Computed values

Mg2ZnSi (space group Amm2)
functional: r2SCAN
average Mg Bader charge: 1.55 e
average Zn Bader charge: -1.27 e
average Si Bader charge: -1.83 e